Calculated properties

cluster of 6 Nb atoms on the bare monoclinic HfO2(-111) surface, putative global minimum, unreacted with the surface | r2SCAN+rVV10 (remark: this method missed its lab check; rests on an intact structure that is metastable against reacting with the surface) | binding energy per atom against isolated adatoms (positive if bound) 2.17 eV | energy to detach one atom as an isolated adatom 2.74 eV
Mg_2 on Ru(0001) with every fcc hollow filled by H, putative global minimum, unreacted with the surface | DFT-PBEsol (remark: the same calculation in r2SCAN+rVV10 missed its lab check) | binding energy per atom against isolated adatoms (positive if bound) 0.07 eV | energy to detach one atom as an isolated adatom 0.14 eV | energy per atom relative to the bulk metal 0.11 eV | binding energy per atom against free atoms (positive if bound) 1.60 eV